DFT results

* orthorhombic Pd14AgAl (space group No. 38): r2SCAN meta-GGA average Bader volume per Pd atom 15.5 Å^3, average Bader volume per Ag atom 15.2 Å^3, average Bader volume per Al atom 7.4 Å^3
* tetragonal Ca2HfPt4Ga3 (space group No. 115): r2SCAN meta-GGA PDOS(E_F) of calcium 3d orbitals per eV per atom of Ca 0.38, PDOS(E_F) of hafnium 5d orbitals per eV per atom of Hf 1.16, PDOS(E_F) of platinum 5d orbitals per eV per atom of Pt 0.25, PDOS(E_F) of gallium 4s orbitals per eV per atom of Ga 0.041, PDOS(E_F) of gallium 4p orbitals per eV per atom of Ga 0.51
* hexagonal CaZrPt2As2 (space group No. 194): r2SCAN meta-GGA real part of the dielectric function at 633 nm 7.8, Im(ε) at 633 nm 9.9
* orthorhombic Y5Rh2Au2 (space group No. 64): r2SCAN meta-GGA absorption cross section per unit volume of a small sphere in water from 400 to 700 nm 18 μm²/μm³, absorption cross section per unit volume of a small sphere in water from 700 to 1350 nm 5.3 μm²/μm³
* BaZnSn3 (space group I4mm): r2SCAN meta-GGA imaginary part of the interband dielectric function at 3 eV 19, imaginary part of the interband dielectric function at 5 eV 4.9
* SrCaAu10 (space group Pmmm): r2SCAN meta-GGA stiffness matrix element C44 28.3 GPa, stiffness matrix element C55 21.4 GPa, stiffness matrix element C66 22.8 GPa
* monoclinic Ag5Se2F2 (space group No. 12): r2SCAN meta-GGA average Bader volume per Ag atom 19.6 Å^3, average Bader volume per Se atom 24.2 Å^3, average Bader volume per F atom 12.8 Å^3
* triclinic SrCa2Si3O9 (space group No. 2): r2SCAN shifted to the HSE06 gap long-wavelength limit of the optical refractive index n_∞ 1.66, electronic dielectric constant 2.75, 589 nm refractive index 1.67, long-wavelength birefringence 0.006, birefringence at a wavelength of 589 nm 0.006, reciprocal dispersive power 70
* tetragonal La2Ru3RhGe4 (space group No. 115): r2SCAN meta-GGA imaginary part of the interband dielectric function at 3 eV 11, imaginary part of the interband dielectric function at 5 eV 10
* rhombohedral Sr2RhPt3 (space group No. 166): r2SCAN meta-GGA PDOS(E_F) of strontium 4d orbitals per eV per atom of Sr 0.10, PDOS(E_F) of rhodium 4d orbitals per eV per atom of Rh 0.55, PDOS(E_F) of platinum 5d orbitals per eV per atom of Pt 0.33
* cubic PrPd3S4 (space group No. 223): r2SCAN meta-GGA compression modulus 111 GPa
* LaIrSi-type BaPtAs: r2SCAN+rVV10 real part of the dielectric function at 633 nm 8.4, Im(ε) at 633 nm 12
* LaMn12C6 (space group R-3m): r2SCAN meta-GGA volume per atom 10.9 Å^3/atom
* orthorhombic KCaCl3 (space group No. 63): r2SCAN+rVV10 3p orbital population per K atom (occupied states) 6.0, occupied K 3p band center relative to the valence band maximum -11.01 eV, 3p orbital population per Cl atom (occupied states) 5.8, occupied Cl 3p band center relative to the valence band maximum -0.98 eV
* Rh2IrS6 (space group C2/m): r2SCAN meta-GGA shear modulus μ 72.1 GPa, Young's modulus E 181 GPa, Poisson's ratio ν 0.25, density 6.66 g/cm^3, K 115 GPa, universal elastic anisotropy index 0.59
* trigonal Ni2PtSn6 (space group No. 162): r2SCAN meta-GGA PDOS(E_F) of nickel 3d orbitals per eV per atom of Ni 0.34, PDOS(E_F) of platinum 5d orbitals per eV per atom of Pt 0.20, PDOS(E_F) of tin 5s orbitals per eV per atom of Sn 0.070, PDOS(E_F) of tin 5p orbitals per eV per atom of Sn 0.46